MnFeOF3 (P-1) by r²SCAN+U => mean atomic volume 11.0 Å3/atom